Calculated properties

wurtzite AlN (P6_3mc), chromium substituting for aluminum (Cr(Al)), charge +2, spin 1/2, about Cs symmetry, nucleus: Al with 4 N at 1.87 to 1.97 Å, 3.12 Å from the atom with the most spin, mean of 2 alike by PBEsol on HSE06 geometries => quadrupole coupling eQVzz/h of ²⁷Al 7.92 MHz, net spin on the atom (in its Voronoi cell) 0.006 electrons
α-Al2O3, complex of calcium substituting for aluminum and carbon substituting for aluminum (Ca(Al)–C(Al)), charge +1, spin 1/2, about C1 symmetry, nucleus: Al with 6 O at 1.80 to 2.00 Å, 1.8 Å from the atom with the most spin by PBEsol on HSE06 geometries (remark: a lower, rearranged state exists) => quadrupole coupling eQVzz/h of ²⁷Al -6.61 MHz, net spin on the atom (in its Voronoi cell) -0.002 electrons